DFT results

Calculations on the (10-17) surface plane of rhombohedral In3GaO6 (space group #146) with r2SCAN (remark: may be polar) yield a surface energy of 1.42 J/m2.
Calculations on the (11-21) surface plane of trigonal ZrTi3Ta16N24 (space group #149) with r2SCAN yield a surface energy of 2.51 J/m2.
With r2SCAN, we obtain for the (105) surface plane of tetragonal BaIr2As2 (space group #139) a surface energy of 0.72 J/m2.
With r2SCAN, we obtain for the (111) surface of Sr2Ir (space group Fm-3m) a surface energy of 0.54 J/m2.
Calculations on the (530) surface plane of monoclinic (ClF2)(PF6) (space group #15) with r2SCAN+rVV10 yield a surface energy of 0.15 J/m2.
Calculations on the (31-2) surface plane of monoclinic Zr4S5 (space group #12) with r2SCAN yield a surface energy of 0.59 J/m2.
With r2SCAN, we obtain for the (100) surface of Li2TaNbO4 (space group Pmma) (remark: may be polar) a surface energy of 2.20 J/m2.
Calculations on the (0001) surface plane of trigonal HfMo2O8 (space group #164) with r2SCAN yield a surface energy of 0.13 J/m2.
Calculations on the (112) surface plane of tetragonal ZnGa2TiN4 (space group #121) with r2SCAN (remark: may be polar) yield a surface energy of 2.29 J/m2.
Calculations on the (11-20) surface plane of rhombohedral Ag3Au3Ge4Si6P12 (space group #160) with r2SCAN yield a surface energy of 1.13 J/m2.
Calculations on the (01-18) surface plane of rhombohedral (As2)(S6)2(As4O6)2 (space group #166) with r2SCAN+rVV10 yield a surface energy of 0.14 J/m2.
With r2SCAN+rVV10, we obtain for the (010) surface plane of orthorhombic Sr4BiSbTe (space group #24) a surface energy of 0.63 J/m2.
With r2SCAN+rVV10, we obtain for the (21-31) surface of La4BiPdSe3 (space group R3m) a surface energy of 0.82 J/m2.
Calculations on the (110) surface plane of tetragonal TaOF2 (space group #123) with r2SCAN+rVV10 yield a surface energy of 0.21 J/m2.
With r2SCAN, we obtain for the (103) surface plane of tetragonal BaLa2S2F4 (space group #139) a surface energy of 0.60 J/m2.
With r2SCAN+rVV10, we obtain for the (101) surface plane of tetragonal CuHgZnAlS4 (space group #82) a surface energy of 0.62 J/m2.
With r2SCAN, we obtain for the (011) surface of RbBaSb (space group Pnma) a surface energy of 0.31 J/m2.
With r2SCAN, we obtain for the (001) surface plane of tetragonal MgGaAlO4 (space group #91) (remark: may be polar) a surface energy of 2.30 J/m2.
With r2SCAN, we obtain for the (100) surface plane of monoclinic AgBO2 (space group #9) a surface energy of 0.41 J/m2.
With r2SCAN+rVV10, we obtain for the (10-11) surface plane of rhombohedral Tl3AsS3 (space group #160) a surface energy of 0.27 J/m2.
With r2SCAN, we obtain for the (10-17) surface plane of rhombohedral LuCu2Zn2P3 (space group #166) a surface energy of 0.75 J/m2.
Calculations on the (11-1) surface plane of monoclinic Hg3AlSn2F9 (space group #12) with r2SCAN (remark: perhaps lowered by a distortion) yield a surface energy of 0.13 J/m2.
With PBEsol, we obtain for the (131) surface of Pt5Si3 (space group Amm2) a surface energy of 1.57 J/m2.
Calculations on the (100) surface plane of tetragonal Sc4Rh3Ir (space group #123) with r2SCAN yield a surface energy of 1.88 J/m2.
Calculations on the (01-18) surface plane of rhombohedral Y15Bi4Mg5AsSe15 (space group #166) with r2SCAN+rVV10 yield a surface energy of 0.68 J/m2.
With r2SCAN, we obtain for the (01-12) surface plane of rhombohedral Cs4Dy3BiS8 (space group #166) a surface energy of 0.33 J/m2.
Calculations on the (103) surface plane of tetragonal SrLa3Mn4Sn4 (space group #99) with r2SCAN yield a surface energy of 0.81 J/m2.
With r2SCAN, we obtain for the (10-11) surface plane of rhombohedral Ag2TaNbO6 (space group #146) a surface energy of 1.06 J/m2.
With r2SCAN+rVV10, we obtain for the (0001) surface of MgZn2As2 (space group P-3m1) a surface energy of 0.71 J/m2.
Calculations on the (102) surface plane of tetragonal Lu5Zr3Co16 (space group #115) with r2SCAN yield a surface energy of 2.02 J/m2.
With PBEsol, we obtain for the (001) surface plane of orthorhombic V2H (space group #21) (another cut of the same face) a surface energy of 2.11 J/m2.
With r2SCAN+rVV10, we obtain for the (001) surface of CoAsTe (space group Pbca) (no spin) a surface energy of 0.82 J/m2.